First-principles data

HSE06+D3(BJ)//r²SCAN+rVV10 run on Nb_1 on clean InP(110), allowing chemical reaction with the surface (remark: the same calculation in r2SCAN+rVV10 missed its lab check; may include a change of the surface itself; an atom lies within the surface; it reacts with the surface, and a lower structure may well be missing) finished: −E_ads, relative to the free atom (positive for stable adsorption) = 5.60 eV